compound; case; theory; remark; result
CrO2 (100)/SnF4 (001) stack; -; r²SCAN+rVV10 with HSE06 band edges; this method failed a lab check: a barrier's change between two metals on one substrate; "n-type barrier height 2.32 eV; p-type barrier height 3.22 eV"
As in place of Si at the interface of NiSi2(001) on Si(001); 1.69×10¹⁴ per cm²; r2SCAN meta-GGA; "the Fermi level reaches a band edge; an idealized interface; this method failed its lab check"; "electron SBH -0.04 eV; φ_B,p 0.82 eV"
Ni (111) deposited on Al2SiO5 (101); -; r²SCAN+rVV10 with HSE06 band edges; -; n-type barrier height 3.12 eV
W (110) deposited on Li2O (111); -; r²SCAN+rVV10 with HSE06 band edges; -; n-type barrier height 4.84 eV
CdS (0001)/Pd3B interface; -; r²SCAN with HSE06 band edges; this method failed its lab check; "n-type barrier height 0.24 eV; p-type barrier height 1.92 eV"
Si (001)/YSi interface, with Cl segregation; -; r²SCAN with HSE06 band edges; this method failed its lab check; "n-type barrier height 0.49 eV; p-type barrier height 0.63 eV"
ZnTe (001)/YGa2 interface; -; r²SCAN with HSE06 band edges; this method failed its lab check; "n-type barrier height 0.37 eV; p-type barrier height 1.59 eV"
Im-3m W(110) on R-3m RbTmO2(0001); -; r²SCAN+rVV10 with HSE06 band edges; "this method failed a lab check: a barrier's change between two metals on one substrate; 4f levels left out"; "n-type barrier height 4.38 eV; p-type barrier height 0.74 eV"
Nd0.7P0.3O1.8 on GaN; -; r²SCAN with hybrid band edges; "a learned potential made the glass; this method failed a lab check: barrier for electrons; 4f levels left out"; CBO (Nd0.7P0.3O1.8 − GaN) 2.691 eV
ZrxSi1−xO2 (x = 0.9) on GaN; -; r²SCAN with hybrid band edges; "a learned potential made the glass; this method failed a lab check: barrier for electrons"; CBO (Zr0.9Si0.1O2 − GaN) 1.383 eV
1L-MoSi2N4 supported on Pd (110); -; r²SCAN+rVV10 with HSE06 band edges; this method failed a lab check: a barrier's change between two contacts, against spectra; "n-type barrier height 0.45 eV; p-type barrier height 1.927 eV"
GaN (10-10)/VB interface; -; r²SCAN with HSE06 band edges; this method failed its lab check; "n-type barrier height 1.03 eV; p-type barrier height 2.13 eV"